Computed values

We ran mBEEF on a neutral W vacancy (site 1 of 2) in W2Ru3Co3 (space group P-6m2) (24-atom cell) and found that its density of states N(E) averaged over approximately E_F ± 0.4 eV is 0.856 states/eV per atom, its spin polarization near E_F is -20.45 %, its M_tot per cell is 13.54 μB and its maximum atom-resolved spin moment is 1.658 μB.

We ran DFT-PBEsol on a neutral Ca vacancy in CaY2HfP4 (space group P2/m) (32-atom cell) and found that its density of states N(E) averaged over approximately E_F ± 0.4 eV is 0.304 states/eV per atom.

When Mo substituting for Mn in MnAu7 (space group C2/m) (1-in-4 replacement) is calculated with PET-OMat-S (machine-learned potential), the ΔE_sub is 1.7 eV.

When Co3NiAg2Al6 (space group I4mm) is calculated with PBEsol+SOC, the density of states N(E) averaged over approximately E_F ± 0.4 eV is 0.466 states/eV per atom, the maximum atom-resolved spin moment is 0.423 μB and the highest atom-resolved orbital moment m_L in absolute value is 0.017 μB.

When Pd substituting for Pt (site 2 of 2) in MgScPt4Si2 (space group Amm2) (1-in-12 replacement) is calculated with PET-MAD-S 1.6 (machine-learned potential), the ΔE_sub is 0.3 eV.

We ran DFT (r2SCAN) on the BaCuSn3 (100) surface (space group I4mm) (4.9-Å-thick slab) (remark: doubtful: it includes the strain energy of another functional's geometry) and found that its γ_surf is 0.5 J m-2.

We ran HISS on SrCaNI (space group R-3m) and found that its calculated bandgap energy is 3.6 eV.

We ran HSEsol on the (010) surface of Zr2IrPtSi2 (space group Pmn21) (13.1 Å film) and found that its calculated bandgap energy is 0.0 eV.

We ran PET-OMat-S+D3(BJ) (machine-learned potential) on Na5HCl4 (space group R-3m) (remark: without LO-TO splitting) and found that its highest optical phonon frequency at Γ is 732 cm⁻¹.

We ran hybrid DFT (HSE06) on a thin (010)-oriented layer of CaPtGa2 (thickness ≈ 10 Å, Ba substituted for the outermost Ca) and found that its workfunction is 1.7 eV.

When Pt substituting for Pd in PdAuIn2 (space group P4/mmm) (1-in-8 replacement) is calculated with MACE-MPA-0 (machine-learned potential), the ΔE_sub is 0.2 eV.

We ran hybrid DFT (HSE06) on Nb substituting for Zr in Zr2In9 (space group P-3m1) (1 in 6) and found that its density of states N(E) averaged over approximately E_F ± 0.4 eV is 0.350 states/eV per atom.

We ran r2SCAN+SOC on the AgCu8 (0001) surface (space group R-3) (12.5-Å-thick slab) (remark: doubtful) and found that its density of states N(E) averaged over approximately E_F ± 0.2 eV is 0.334 states/eV per atom.

We ran PET-OMat-S (machine-learned potential) on a neutral B vacancy (3-fold site) in MoMn2B4 (space group Immm) (35-atom cell, from the pure elements) and found that its formation energy E_f is 0.6 eV.

We ran hybrid DFT (HSE06) on the KLiPdCl6 (11-20) surface (space group P312) (6.3-Å-thick slab) and found that its calculated bandgap energy is 3.3 eV.

We ran DFT (r2SCAN) on the (010) surface of Hf2Co4Ga3 (space group C2/m) (8.6 Å film) and found that its density of states N(E) averaged over approximately E_F ± 0.2 eV is 0.384 states/eV per atom, its spin polarization near E_F is 21.38 % and its maximum atom-resolved spin moment is 1.408 μB.